Calculated properties

* bare tetragonal SrTiO3(001), TiO2-ended, etch step *TiF2 + HF(g) → *TiF2-F + H (on 1 O) (HF splitting its H-F bond; once the site has reacted with 2 HF), 1.21 nm² cell: HSE06-D3(BJ)//r2SCAN+rVV10 (remark: not checked against measurements; a barrierless path may exist; a lower path may exist; other bonds change too; the product isn't quite the equation's; the reference surface relaxed to a lower form) energy barrier for the back reaction 1.51 eV
* glassy Si₄O₅N₂, one triplet O2 molecule, most stable site in a single supercell, center 2.77 Å from the nearest unperturbed host atom, shortest guest–host distance d(O–O) = 2.81 Å: rev-vdW-DF2 on r2SCAN+rVV10 geometries (remark: not checked against measurements; a learned potential made the glass; the search can miss sites where the gas takes an electron or reacts) binding energy of the dissolved species in the host (free gas as zero, negative if bound) -0.12 eV
* (101)-oriented alpha-cristobalite SiO₂ with 4.9 Q3 Si-OH surface sites per nm², band of the O-H stretch of OH bonded to Hf (the higher in wavenumber of 2 such; one mode per cell) at the reacting site after the step Hf-O-H* + SiCl4 → Hf-O-SiCl3* + HCl (earlier: HfCl4 binds at O-H and loses Cl as HCl, then H2O replaces the grafted group's Cl with OH, releasing HCl (three times)), 1.6 nm² surface cell: DFT-PBEsol (remark: not checked against measurements; a dipole slope is far from the other methods'; the product may have lower forms; rough, from few k-points) integrated IR absorption intensity per cell, summed over both in-plane polarisations 170 km/mol
* ion-pair production in the gas phase (e + CH₂SiH₃ → SiH₂CH₂⁺ + H⁻ + e), parent molecule: silylmethyl radical: CCSD(T)//ωB97X-D3(BJ) (remark: not checked against measurements) thermodynamic energy threshold E_thr at 0 K 10.40 eV
* H-capped 4H-SiC(0001̄), neutral S atom on C's site, cell area 0.98 nm²: r2SCAN+rVV10 (remark: this method missed its lab check; includes a rearrangement of the surface) segregation energy from the fifth atomic layer to the third atomic layer (negative if favourable) -0.25 eV
* Cu(111) with adsorbed SiH₂Br₂ and no other surface species or termination layer, molecularly adsorbed at 1.14 per nm²: vdW-DF2 (remark: the same calculation in r2SCAN+rVV10 missed its lab check; at best metastable, as a reacted form is lower in r2SCAN+rVV10) adsorption energy (negative if bound) -0.32 eV
* amorphous In-Ga-Zn-O (In:Ga:Zn = 1:3:2), O atom (bonded to 1 Ga and 2 Zn at 1.81 to 1.94 Å), sample 3, generated by quenching, no defect introduced: LAK on r2SCAN geometries (remark: such values missed their lab check; a learned potential made the glass) ¹⁷O C_Q 4.66 MHz
* a free-standing (001) film of 6 cation layers cut from polar orthorhombic (Pca21) ZrO2, polar axis c, with 2 × (O added as a peroxide) on each face per 27 Å² cell, faces named by its polarization as cut: LDA on r2SCAN+rVV10 geometries (remark: not checked against measurements; the film left that phase as it relaxed, and what it became depends on the search) surface excess energy per unit area relative to the parent crystal and gaseous O₂ at 0 K, averaged over both sides 1.534 J/m^2, ΔE vs. bulk m-phase (P21/c) and free O₂ at 0 K 466.1 meV per cation, vacuum level on the side the polarization points toward minus that on the opposite side -0.01 eV
* ferroelectric Pca2_1 Hf₀.₅Zr₀.₅O₂(001) film sandwiched between Mo(110) electrodes under short-circuit conditions, 8 cation planes thick, ordered alloy, bcc Mo strained to fit the film, abrupt single-domain model, polarization counted from cubic fluorite, with 1/2 H added for each outermost cation at its top interface, at the bottom electrode: PBEsol with a finer k-mesh on r2SCAN+rVV10 geometries (remark: the same calculation in r2SCAN+rVV10 missed its lab check; includes any change in the interface's bonding) electron barrier change ΔΦn upon polarization switching (away from the electrode minus toward it) 0.28 eV
* Zr2Si (space group I4/mcm), 0.2 at.% excess Si: PBEsol + dilute-defect thermodynamics (remark: the same calculation in r2SCAN missed its lab check on diffusion in compounds; a lower path may exist) effective activation energy for Si-vacancy-mediated diffusion in the basal plane at 300 °C (formation + migration) 9.76 eV, effective activation energy for diffusion in the basal plane via the Si antisite-vacancy pair at 300 °C (formation + migration) 4.55 eV, effective activation energy for diffusion in the basal plane via the Zr antisite-vacancy pair at 300 °C (formation + migration) 14.20 eV, Q2V,eff (⟂ c, 300 °C), E_f,2V + Em,2V 7.96 eV, in-plane (basal) effective diffusion activation energy for interstitial Si at 300 °C, sum of formation and migration energies 3.66 eV, in-plane (basal) effective diffusion activation energy for interstitial Zr at 300 °C, sum of formation and migration energies 6.97 eV
* gaseous CF3CF=CHF⁺, doublet, cation of: (Z)-1,2,3,3,3-pentafluoropropene: ωB97X-D3(BJ) C-F bond length (min.) 1.269 Å, largest bond distance r(C–F) 1.318 Å, bond distance d(C–H) 1.089 Å, shortest C–C bond length 1.416 Å, longest C–C bond 1.547 Å
* amorphous Al2O3 with 7.2 OH per nm², reaction O-H* + MoCp2H2 → O-MoH2(C5H5)* + CpH (MoCp2H2 = bis(cyclopentadienyl)dihydridomolybdenum) at a full inhibitor layer of aniline (bound by aniline + OH* → C6H6N* + H2O; 4.5 per nm²), 1.11 nm² cell, gas at 10 Pa: transition-state theory on rev-vdW-DF2//r2SCAN+rVV10 (remark: not checked against measurements; from a constrained structure, not a true saddle; one patch of a glass that a learned potential made; the slab has a lower form; with estimated vibrations) log10 of the rate constant from the adsorbed state in s⁻¹ at 250 °C -62.7